Computed values

the aqueous cleavage of the In-O bond of In(OH)2(H2O)-OIn(OH)2(H2O) (a cluster model of In2O3) by H2PO4⁻ (3 further explicit waters, etchant at 1 mol/L, a path on which the metal first binds the new group) was studied in ωB97M-V/C-PCM//B3LYP-D4 (remark: this method missed its lab check; includes the metal's uptake of water; the metal may hold too few waters; forms with a further bridge, which can be much lower, were left out), where its relative Gibbs energy of the pre-reactive complex (25 °C, separated reactants as zero) equals -36.5 kJ/mol, its G_rel of the 1st TS (forming In–O bond, 25 °C, zero at separated reactants) equals -46.4 kJ/mol, its Gibbs free energy of the first intermediate (bond intact, new non-water ligand on the metal) relative to the separated reactants at 25 °C equals -114.1 kJ/mol, its free energy of the second transition state (In–O bond formation and hydrogen transfer) with respect to the isolated reactants at 25 °C equals -109.7 kJ/mol, its ΔG of the second intermediate vs. separated reactants (bond intact, new ligand other than H2O on the metal, 25 °C) equals -111.1 kJ/mol and its free energy of the third transition state (In-O bond breaking) with respect to the isolated reactants at 25 °C equals -52.7 kJ/mol.
the reaction in water of the HF2⁻ anion with the silicon nitride model compound SiF3-N(SiH3)2 to break the Si–N bond (plus 3 explicit H2O, etchant conc. 1 M, proceeding associatively) was studied in LC-ωPBE-D3(BJ)/SMD//B3LYP-D4 (remark: this method missed its lab check), where its relative Gibbs energy of the pre-reactive complex (25 °C, separated reactants as zero) equals 33.4 kJ/mol, its ΔG(INT1, adduct) at 25 °C relative to separated reactants equals -18.4 kJ/mol, its free energy of the second transition state (Si–F bond formation and hydrogen transfer) with respect to the isolated reactants at 25 °C equals 14.4 kJ/mol, its second-intermediate free energy referenced to the free reactants (adduct, 25 °C) equals -1.5 kJ/mol, its free energy of the third transition state (2 hydrogen transfers) relative to the isolated reactants at 25 °C equals 2.0 kJ/mol and its relative Gibbs energy of intermediate 3 (adduct, 25 °C, separated reactants = 0) equals -60.5 kJ/mol.
H3PO4 attack on a Si(OSiH3)2(OH)-OSiH3 cluster representing SiO2 with Si–O bond rupture in aqueous medium (plus 3 explicit H2O, etchant conc. 1 M, proceeding associatively) was studied in r2SCAN-D4/SMD//B3LYP-D4 (remark: this method missed its lab check), where its relative Gibbs energy of the pre-reactive complex (25 °C, separated reactants as zero) equals 17.4 kJ/mol, its ΔG(separated reactants → intermediate adduct) at 25 °C equals 72.6 kJ/mol, its ΔG‡(TS2) with respect to the separated reactants for Si–O bond scission at 25 °C equals 74.3 kJ/mol and its product-complex free energy at 25 °C, referenced to the free reactants equals 26.4 kJ/mol.
the aqueous cleavage of the Si-Si bond of Si(SiH3)F2-SiH3 (a cluster model of silicon) by HF with HCl (3 further explicit waters, etchant at 1 mol/L, its parts already together, associative path) was studied in ωB97M-V/SMD//B3LYP-D4 (remark: this method missed its lab check), where its relative Gibbs energy of the pre-reactive complex (25 °C, separated reactants as zero) equals 20.5 kJ/mol, its ΔG‡(TS1) vs. separated reactants (Si–F formation + H transfer, 25 °C) equals 41.4 kJ/mol, its ΔG(separated reactants → intermediate adduct) at 25 °C equals 35.7 kJ/mol, its ΔG(TS2) vs. separated reactants (Si-Si breaks, H transfer, 25 °C) equals 104.9 kJ/mol and its product-complex free energy at 25 °C, referenced to the free reactants equals -106.4 kJ/mol.
Within ωB97M-V/SMD//B3LYP-D4, the aqueous cleavage of the Si-N bond of Si(OH)3-NHCH3 (a cluster model of SiCN) by HF (3 further explicit waters, etchant at 1 mol/L, associative path) (remark: this method missed its lab check) is found to have a relative Gibbs energy of the pre-reactive complex (25 °C, separated reactants as zero) of -7.4 kJ/mol, a G_rel of the 1st TS (forming Si–F bond, 25 °C, zero at separated reactants) of 0.0 kJ/mol, a ΔG(separated reactants → intermediate adduct) at 25 °C of -54.2 kJ/mol, a ΔG‡(TS2) with respect to the separated reactants for Si–N bond scission at 25 °C of -33.1 kJ/mol and a product-complex free energy at 25 °C, referenced to the free reactants of -63.7 kJ/mol.
Within ωB97M-V/C-PCM//B3LYP-D4, the aqueous-phase HOCl oxidation of the Si(SiH3)2(OH)-SiH3 cluster model of Si at its Si-Si bond (one-step oxidation, [etchant] = 1 M, 3 extra explicit H2O) (remark: this method missed its lab check) is found to have a relative Gibbs energy of the pre-reactive complex (25 °C, separated reactants as zero) of 25.6 kJ/mol, a Gibbs energy of the transition state relative to the separated reactants (2 Si-O bonds form, Si-Si breaks, O-Cl breaks and 2 H transfers, 25 °C) of 82.8 kJ/mol and a product-complex free energy at 25 °C, referenced to the free reactants of -433.3 kJ/mol.
Within LC-ωPBE-D3(BJ)/SMD//B3LYP-D4, aqueous-phase scission of the germanium–silicon bond in GeH(SiH3)2-SiH3 (a molecular model for SiGe) by the F⁻ ion (3 additional explicit water molecules, 1 M etchant, direct pathway without adduct formation) (remark: this method missed its lab check) is found to have a relative Gibbs energy of the pre-reactive complex (25 °C, separated reactants as zero) of 35.8 kJ/mol, a Gibbs energy of the first transition state relative to the separated reactants (Ge-F forms, Ge-O forms and Ge-Si breaks, 25 °C) of 193.1 kJ/mol, a Gibbs free energy of the intermediate (bond cleaved, new group on the central atom) relative to the separated reactants at 25 °C of 192.0 kJ/mol, a ΔG(separated reactants → TS2) at 25 °C (H transfer) of 188.3 kJ/mol and a product-complex free energy at 25 °C, referenced to the free reactants of 69.9 kJ/mol.
the aqueous cleavage of the Si-O bond of Si(OH)2-O in the ring Si(OH)2O(Si(OH)2O)3 (a cluster model of SiO2) by HF2⁻ (plus 3 explicit H2O, etchant conc. 1 M, proceeding associatively) was studied in ωB97M-V/C-PCM//B3LYP-D4 (remark: this method missed its lab check), where its relative Gibbs energy of the pre-reactive complex (25 °C, separated reactants as zero) equals -23.6 kJ/mol, its ΔG‡(TS1) vs. separated reactants (Si–F formation + H transfer, 25 °C) equals 23.3 kJ/mol, its ΔG(INT1, adduct) at 25 °C relative to separated reactants equals -0.1 kJ/mol, its ΔG(separated reactants → TS2) at 25 °C (H transfer) equals 11.1 kJ/mol, its second-intermediate free energy referenced to the free reactants (adduct, 25 °C) equals 14.6 kJ/mol and its relative Gibbs energy of intermediate 3 (adduct, 25 °C, separated reactants = 0) equals 14.6 kJ/mol.
the aqueous cleavage of the Si-H bond of Si(SiH3)(CH3)(OH)-H (a cluster model of silicon with carbon) by OH⁻ (plus 3 explicit H2O, etchant conc. 1 M, proceeding associatively) was studied in DLPNO-CCSD(T)/CBS//B3LYP-D4 plus ωB97M-V/SMD solvation (remark: this method missed its lab check), where its relative Gibbs energy of the pre-reactive complex (25 °C, separated reactants as zero) equals -9.3 kJ/mol, its G_rel of the 1st TS (forming Si–O bond, 25 °C, zero at separated reactants) equals 50.0 kJ/mol, its ΔG(separated reactants → intermediate adduct) at 25 °C equals 30.7 kJ/mol, its free energy of the second transition state (Si–H bond breaking with 2 hydrogen transfers) with respect to the isolated reactants at 25 °C equals 56.8 kJ/mol and its product-complex free energy at 25 °C, referenced to the free reactants equals -84.8 kJ/mol.
Within ωB97M-V/SMD//B3LYP-D4, the aqueous cleavage of the Si-O bond of Si(OSiH3)(OH)2-OSiH3 (a cluster model of SiO2) by water (3 further explicit waters, in pure water, associative path) (remark: this method missed its lab check) is found to have a relative Gibbs energy of the pre-reactive complex (25 °C, separated reactants as zero) of 11.8 kJ/mol, a ΔG(INT1, adduct) at 25 °C relative to separated reactants of 52.4 kJ/mol, a second-intermediate free energy referenced to the free reactants (adduct, 25 °C) of 90.3 kJ/mol, a relative Gibbs energy of intermediate 3 (adduct, 25 °C, separated reactants = 0) of 78.9 kJ/mol and a product-complex free energy at 25 °C, referenced to the free reactants of 25.9 kJ/mol.
the aqueous-phase H2O2 oxidation of the Si(SiH3)F2-SiH3 cluster model of Si at its Si-Si bond (microsolvated by 3 additional H2O, c(etchant) = 1 mol/L, oxidation in multiple steps) was studied in ωB97M-V/SMD//B3LYP-D4 (remark: this method missed its lab check), where its relative Gibbs energy of the pre-reactive complex (25 °C, separated reactants as zero) equals 22.2 kJ/mol, its ΔG‡(TS1) vs. separated reactants (Si–O formation + H transfer, 25 °C) equals 38.7 kJ/mol, its ΔG(separated reactants → intermediate adduct) at 25 °C equals 37.4 kJ/mol, its Gibbs free energy of TS2 (Si–O formation, Si–Si and O–O cleavage, H transfer) relative to the separated reactants at 25 °C equals 64.1 kJ/mol and its product-complex free energy at 25 °C, referenced to the free reactants equals -528.1 kJ/mol.
the aqueous oxidation of the Si-Ge bond of Si(OSiH3)(GeH3)2-GeH3 (a cluster model of SiGe under its native oxide) by H2O2 (3 further explicit waters, etchant at 1 mol/L, multistep oxidation) was studied in r2SCAN-D4/SMD//B3LYP-D4 (remark: this method missed its lab check), where its relative Gibbs energy of the pre-reactive complex (25 °C, separated reactants as zero) equals 28.9 kJ/mol, its ΔG(separated reactants → intermediate adduct) at 25 °C equals 71.4 kJ/mol, its Gibbs energy of the second transition state relative to the separated reactants (Ge-O forms, Si-Ge breaks, O-O breaks and 2 H transfers, 25 °C) equals 56.0 kJ/mol and its product-complex free energy at 25 °C, referenced to the free reactants equals -416.8 kJ/mol.
Within LC-ωPBE-D3(BJ)/SMD//B3LYP-D4, the Si(OH)3-NH2 + H3O⁺ acid hydrolysis reaction in water (Si–N cleavage, silicon nitride cluster model) (plus 4 explicit H2O, etchant conc. 1 M, proceeding associatively) (remark: this method missed its lab check) is found to have a relative Gibbs energy of the pre-reactive complex (25 °C, separated reactants as zero) of -14.9 kJ/mol, a G_rel of the 1st TS (forming Si–O bond, 25 °C, zero at separated reactants) of 0.0 kJ/mol, a ΔG(INT1, adduct) at 25 °C relative to separated reactants of -22.0 kJ/mol, a second-intermediate free energy referenced to the free reactants (adduct, 25 °C) of -8.7 kJ/mol, a free energy of the third transition state (Si-N bond breaking) with respect to the isolated reactants at 25 °C of 8.3 kJ/mol and a product-complex free energy at 25 °C, referenced to the free reactants of -74.6 kJ/mol.
the aqueous cleavage of the Ge-H bond of GeH(GeH3)F-H (a cluster model of germanium) by OH⁻ (3 further explicit waters, etchant at 1 mol/L, associative path) was studied in ωB97M-V/SMD//B3LYP-D4 (remark: this method missed its lab check), where its relative Gibbs energy of the pre-reactive complex (25 °C, separated reactants as zero) equals 32.1 kJ/mol, its ΔG(INT1, adduct) at 25 °C relative to separated reactants equals -2.7 kJ/mol, its free energy of intermediate 2, with the bond cleaved and a new group on the centre, relative to the isolated reactants at 25 °C equals 91.8 kJ/mol and its product-complex free energy at 25 °C, referenced to the free reactants equals -24.8 kJ/mol.
Within ωB97M-V/SMD//B3LYP-D4, the aqueous cleavage of the Si-Cl bond of Si(SiH3)3-Cl (a cluster model of silicon after a halogen's etch) by water (3 further explicit waters, in pure water, associative path) (remark: this method missed its lab check) is found to have a relative Gibbs energy of the pre-reactive complex (25 °C, separated reactants as zero) of 19.3 kJ/mol, a ΔG(separated reactants → intermediate adduct) at 25 °C of 19.6 kJ/mol, a ΔG‡ of the second TS (Si–Cl scission with H transfer, 25 °C) measured from the separated reactants of 24.9 kJ/mol and a product-complex free energy at 25 °C, referenced to the free reactants of 11.9 kJ/mol.
the aqueous cleavage of the B-O bond of [B(OH)F2-OSiH3]⁻ (a cluster model of borosilicate glass) by HF with H3O⁺ (3 further explicit waters, etchant at 1 mol/L, its parts already together, dissociative path) was studied in PBE0-D3(BJ)/SMD//B3LYP-D4 (remark: this method missed its lab check), where its relative Gibbs energy of the pre-reactive complex (25 °C, separated reactants as zero) equals -7.0 kJ/mol, its Gibbs energy of the first transition state relative to the separated reactants (B-O breaks and 2 H transfers, 25 °C) equals 40.6 kJ/mol, its Gibbs energy of the reaction intermediate referenced to the infinitely separated reactants (after bond scission, with no group in its place, 25 °C) equals 34.1 kJ/mol and its product-complex free energy at 25 °C, referenced to the free reactants equals -20.4 kJ/mol.
aqueous-phase rupture of the Ti–N linkage in Ti(OH)3-NHTi(OH)3, a molecular model of surface-oxidised titanium nitride, by water alone (hydrolytic cleavage in neat water with 3 additional explicit waters) was studied in ωB97M-V/C-PCM//B3LYP-D4 (remark: this method missed its lab check; includes the metal's uptake of water; the metal may hold too few waters; forms with a further bridge, which can be much lower, were left out), where its relative Gibbs energy of the pre-reactive complex (25 °C, separated reactants as zero) equals -24.6 kJ/mol, its activation free energy ΔG‡ for breaking the Ti-N bond at 25 °C (referenced to infinitely separated reactants) equals -9.9 kJ/mol and its product-complex free energy at 25 °C, referenced to the free reactants equals -54.4 kJ/mol.
the aqueous etch step in which water, assisted by H3PO4, cleaves the Si-Si bond of the Si cluster model Si(SiH3)(OH)2-SiH3 (3 additional explicit water molecules, 1 M etchant, direct pathway without adduct formation) was studied in LC-ωPBE-D3(BJ)/SMD//B3LYP-D4 (remark: this method missed its lab check), where its relative Gibbs energy of the pre-reactive complex (25 °C, separated reactants as zero) equals 15.8 kJ/mol, its free energy of the first transition state (Si–O bond formation, Si–Si bond breaking and hydrogen transfer) with respect to the isolated reactants at 25 °C equals 106.3 kJ/mol, its Gibbs free energy of the intermediate (bond cleaved, new group on the central atom) relative to the separated reactants at 25 °C equals 99.9 kJ/mol, its relative Gibbs energy of TS2 (3 H transfers, 25 °C, separated reactants = 0) equals 99.7 kJ/mol and its product-complex free energy at 25 °C, referenced to the free reactants equals -88.8 kJ/mol.
Within LC-ωPBE-D3(BJ)/SMD//B3LYP-D4, HF attack on a Si(OSiH3)(OH)F-OSiH3 cluster representing SiO2 with Si–O bond rupture in aqueous medium (plus 3 explicit H2O, etchant conc. 1 M, proceeding associatively) (remark: this method missed its lab check) is found to have a relative Gibbs energy of the pre-reactive complex (25 °C, separated reactants as zero) of 21.2 kJ/mol, a ΔG_TS1 vs. isolated reactants (Si–F bond making plus 2 H transfers, T = 25 °C) of 47.6 kJ/mol, a ΔG(INT1, adduct) at 25 °C relative to separated reactants of 27.1 kJ/mol, a ΔG(separated reactants → TS2) at 25 °C (H transfer) of 37.0 kJ/mol, a second-intermediate free energy referenced to the free reactants (adduct, 25 °C) of 38.2 kJ/mol and a free energy of the third transition state (Si-O bond breaking) with respect to the isolated reactants at 25 °C of 48.8 kJ/mol.
Ge-Ge bond breaking by HCl in aqueous germanium etching (cluster model Ge(GeH3)(OH)2-GeH3) (1 M pre-complexed etchant, +3 explicit H2O, direct reaction, no adduct formed) was studied in PBE0-D3(BJ)/SMD//B3LYP-D4 (remark: this method missed its lab check), where its relative Gibbs energy of the pre-reactive complex (25 °C, separated reactants as zero) equals 1.6 kJ/mol, its ΔG(TS1) vs. separated reactants (Ge-Cl forms, Ge-Ge breaks, 25 °C) equals 122.7 kJ/mol, its Gibbs free energy of the intermediate (bond cleaved, new group on the central atom) relative to the separated reactants at 25 °C equals 116.5 kJ/mol and its product-complex free energy at 25 °C, referenced to the free reactants equals -0.7 kJ/mol.
Within LC-ωPBE-D3(BJ)/SMD//B3LYP-D4, the aqueous cleavage of the Si-N bond of Si(NH2)2F-NHSiH3 (a cluster model of silicon nitride) by H2O2 (keeping its O-O bond) (plus 3 explicit H2O, etchant conc. 1 M, proceeding associatively) (remark: this method missed its lab check) is found to have a relative Gibbs energy of the pre-reactive complex (25 °C, separated reactants as zero) of 21.7 kJ/mol, a G_rel of the 1st TS (forming Si–O bond, 25 °C, zero at separated reactants) of 44.8 kJ/mol, a ΔG(INT1, adduct) at 25 °C relative to separated reactants of 30.3 kJ/mol, a second-intermediate free energy referenced to the free reactants (adduct, 25 °C) of 46.0 kJ/mol, a relative Gibbs energy of intermediate 3 (adduct, 25 °C, separated reactants = 0) of -25.1 kJ/mol and a ΔG of adduct intermediate IM4 with respect to the separate reactants at 25 °C of -4.4 kJ/mol.
Within r2SCAN-D4/SMD//B3LYP-D4, the reaction in water of the OH⁻ anion with the silicon nitride model compound Si(NHSiH3)F2-NHSiH3 to break the Si–N bond (plus 3 explicit H2O, etchant conc. 1 M, proceeding associatively) (remark: this method missed its lab check) is found to have a relative Gibbs energy of the pre-reactive complex (25 °C, separated reactants as zero) of 24.6 kJ/mol, a ΔG‡(TS1) vs. separated reactants (Si–O formation + H transfer, 25 °C) of 36.5 kJ/mol, a ΔG(INT1, adduct) at 25 °C relative to separated reactants of -49.4 kJ/mol, a ΔG(separated reactants → TS2) at 25 °C (H transfer) of -6.0 kJ/mol, a second-intermediate free energy referenced to the free reactants (adduct, 25 °C) of -6.9 kJ/mol and a product-complex free energy at 25 °C, referenced to the free reactants of -72.6 kJ/mol.
Within r2SCAN-D4/SMD//B3LYP-D4, the aqueous cleavage of the Hf-O bond of Hf(OH)3-OTi(OH)3 (a cluster model of doped or mixed HfO2) by HF (3 further explicit waters, etchant at 1 mol/L, a path on which the metal first binds the new group) (remark: this method missed its lab check; includes the metal's uptake of water; the metal may hold too few waters; forms with a further bridge, which can be much lower, were left out) is found to have a relative Gibbs energy of the pre-reactive complex (25 °C, separated reactants as zero) of -58.5 kJ/mol, a G_rel of the 1st TS (forming Hf–F bond, 25 °C, zero at separated reactants) of -27.6 kJ/mol, a Gibbs free energy of the first intermediate (bond intact, new non-water ligand on the metal) relative to the separated reactants at 25 °C of -93.6 kJ/mol, a ΔG(separated reactants → TS2) at 25 °C (H transfer) of -53.3 kJ/mol, a ΔG of the second intermediate vs. separated reactants (bond intact, new ligand other than H2O on the metal, 25 °C) of -70.1 kJ/mol and a free energy of the third transition state (Hf-O bond breaking) with respect to the isolated reactants at 25 °C of -29.5 kJ/mol.
hydrolysis of the Si–N bond in the silicon nitride cluster model Si(OH)3-NHSi(OH)3 by water in aqueous solution (associative pathway in pure water, 3 extra explicit H2O) was studied in ωB97M-V/C-PCM//B3LYP-D4 (remark: this method missed its lab check), where its relative Gibbs energy of the pre-reactive complex (25 °C, separated reactants as zero) equals 3.4 kJ/mol, its G_rel of the 1st TS (forming Si–O bond, 25 °C, zero at separated reactants) equals 69.1 kJ/mol, its ΔG(INT1, adduct) at 25 °C relative to separated reactants equals 68.9 kJ/mol, its relative Gibbs energy of TS2 (2 H transfers, 25 °C, separated reactants = 0) equals 82.6 kJ/mol, its second-intermediate free energy referenced to the free reactants (adduct, 25 °C) equals 20.3 kJ/mol and its free energy of the third transition state (Si-N bond breaking) with respect to the isolated reactants at 25 °C equals 21.7 kJ/mol.
oxidation by aqueous peracetic acid (PAA) of the Si-H bond in silicon modeled as a Si(SiH3)(OH)2-H cluster (microsolvated by 3 additional H2O, c(etchant) = 1 mol/L, oxidation in multiple steps) was studied in r2SCAN-D4/SMD//B3LYP-D4 (remark: this method missed its lab check), where its relative Gibbs energy of the pre-reactive complex (25 °C, separated reactants as zero) equals 7.4 kJ/mol, its ΔG_TS1 vs. isolated reactants (Si–O bond making plus 3 H transfers, T = 25 °C) equals 53.3 kJ/mol, its ΔG(INT1, adduct) at 25 °C relative to separated reactants equals 40.6 kJ/mol, its second-intermediate free energy referenced to the free reactants (adduct, 25 °C) equals 30.2 kJ/mol, its Gibbs energy of the third transition state relative to the separated reactants (H-O forms, Si-H breaks, O-O breaks and 3 H transfers, 25 °C) equals 48.5 kJ/mol and its product-complex free energy at 25 °C, referenced to the free reactants equals -436.2 kJ/mol.
aqueous-phase B–O cleavage of the borosilicate glass model B(OH)2–OSi(OH)3 by the HF/H3O⁺ combination (with 3 extra water molecules treated explicitly, 1 mol L⁻¹ preassembled etchant, via an associative pathway) was studied in r2SCAN-D4/SMD//B3LYP-D4 (remark: this method missed its lab check), where its relative Gibbs energy of the pre-reactive complex (25 °C, separated reactants as zero) equals 19.2 kJ/mol, its ΔG‡(TS1) vs. separated reactants (B–F formation + H transfer, 25 °C) equals 42.7 kJ/mol, its ΔG(INT1, adduct) at 25 °C relative to separated reactants equals 10.3 kJ/mol, its second-intermediate free energy referenced to the free reactants (adduct, 25 °C) equals 2.9 kJ/mol, its ΔG of TS3 vs. separated reactants (B-O bond breaking, 2 H transfers, 25 °C) equals 43.2 kJ/mol and its product-complex free energy at 25 °C, referenced to the free reactants equals 24.4 kJ/mol.
Ge-H bond cleavage in Ge(SiH3)2(OH)-H (SiGe cluster model) by aqueous HF (plus 3 explicit H2O, etchant conc. 1 M, proceeding associatively) was studied in LC-ωPBE-D3(BJ)/SMD//B3LYP-D4 (remark: this method missed its lab check), where its relative Gibbs energy of the pre-reactive complex (25 °C, separated reactants as zero) equals 16.1 kJ/mol, its ΔG_TS1 vs. isolated reactants (Ge–F bond making plus 4 H transfers, T = 25 °C) equals 62.0 kJ/mol, its ΔG(separated reactants → intermediate adduct) at 25 °C equals 10.6 kJ/mol, its free energy of the second transition state (Ge–H bond breaking with 4 hydrogen transfers) with respect to the isolated reactants at 25 °C equals 128.4 kJ/mol and its product-complex free energy at 25 °C, referenced to the free reactants equals 1.7 kJ/mol.
Within LC-ωPBE-D3(BJ)/SMD//B3LYP-D4, the aqueous cleavage of the Si-H bond of Si(SiH3)2F-H (a cluster model of silicon) by water (3 further explicit waters, in pure water, associative path) (remark: this method missed its lab check) is found to have a relative Gibbs energy of the pre-reactive complex (25 °C, separated reactants as zero) of 17.1 kJ/mol, a ΔG(separated reactants → intermediate adduct) at 25 °C of 65.0 kJ/mol, a free energy of the second transition state (Si–H bond breaking and hydrogen transfer) with respect to the isolated reactants at 25 °C of 73.9 kJ/mol and a product-complex free energy at 25 °C, referenced to the free reactants of -60.8 kJ/mol.
Within ωB97M-V/SMD//B3LYP-D4, the aqueous cleavage of the Ge-Si bond of GeH(SiH3)F-SiH3 (a cluster model of SiGe) by water (3 further explicit waters, in pure water, associative path) (remark: this method missed its lab check) is found to have a relative Gibbs energy of the pre-reactive complex (25 °C, separated reactants as zero) of 16.5 kJ/mol, a ΔG(INT1, adduct) at 25 °C relative to separated reactants of 12.6 kJ/mol, a ΔG‡ of the second TS (Ge–Si scission with H transfer, 25 °C) measured from the separated reactants of 163.7 kJ/mol, a free energy of intermediate 2, with the bond cleaved and a new group on the centre, relative to the isolated reactants at 25 °C of 159.0 kJ/mol, a free energy of the third transition state (2 hydrogen transfers) relative to the isolated reactants at 25 °C of 159.7 kJ/mol and a product-complex free energy at 25 °C, referenced to the free reactants of -5.1 kJ/mol.
Ga–P bond cleavage in GaCl2(H2O)-PH2 (a cluster model of GaP) by OH⁻ in aqueous solution (hydrolysis reaction, 3 additional explicit waters, etchant concentration 1 mol/L) was studied in ωB97M-V/C-PCM//B3LYP-D4 (remark: this method missed its lab check; includes the metal's uptake of water; the metal may hold too few waters), where its relative Gibbs energy of the pre-reactive complex (25 °C, separated reactants as zero) equals -80.8 kJ/mol, its ΔG(separated reactants → TS, 25 °C) for concerted Ga–O formation, Ga–P cleavage and H transfer equals 25.3 kJ/mol and its product-complex free energy at 25 °C, referenced to the free reactants equals -88.0 kJ/mol.
Within PBE0-D3(BJ)/SMD//B3LYP-D4, the aqueous cleavage of the Si-O bond of Si(OH)2F-OSi(OH)3 (a cluster model of SiO2) by H2F3⁻ (3 further explicit waters, etchant at 1 mol/L, associative path) (remark: this method missed its lab check) is found to have a relative Gibbs energy of the pre-reactive complex (25 °C, separated reactants as zero) of -7.8 kJ/mol, a ΔG_TS1 vs. isolated reactants (Si–F bond making plus 2 H transfers, T = 25 °C) of 19.9 kJ/mol, a ΔG(INT1, adduct) at 25 °C relative to separated reactants of 1.0 kJ/mol, a ΔG(separated reactants → TS2) at 25 °C (H transfer) of 23.5 kJ/mol, a second-intermediate free energy referenced to the free reactants (adduct, 25 °C) of 21.5 kJ/mol and a free energy of the third transition state (Si-O bond breaking) with respect to the isolated reactants at 25 °C of 26.3 kJ/mol.
Within r2SCAN-D4/SMD//B3LYP-D4, the reaction of the silicon oxynitride model cluster Si(NHSiH3)(OSiH3)(OH)-NHSiH3 with H3PO4 in water to break the Si–N bond (plus 3 explicit H2O, etchant conc. 1 M, proceeding associatively) (remark: this method missed its lab check) is found to have a relative Gibbs energy of the pre-reactive complex (25 °C, separated reactants as zero) of 22.1 kJ/mol, a G_rel of the 1st TS (forming Si–O bond, 25 °C, zero at separated reactants) of 43.6 kJ/mol, a ΔG(separated reactants → intermediate adduct) at 25 °C of 2.9 kJ/mol, a ΔG‡(TS2) with respect to the separated reactants for Si–N bond scission at 25 °C of 17.2 kJ/mol and a product-complex free energy at 25 °C, referenced to the free reactants of -33.9 kJ/mol.